At the PET-OMAD-S (machine-learned potential) level, aluminum telluride (Imm2) shows a mean atomic volume of 31 Å³ per atom. According to SOGGA, P2PdPtSr2 (Pc) has a mean atomic volume of 21 Å³ per atom. At the HSE06 level, CdPb3SSeTe2 (Cm) shows a mean atomic volume of 32 Å³ per atom. At the SG4 level, Ba2CuGe6Ni (Amm2) shows a mean atomic volume of 20 Å³ per atom.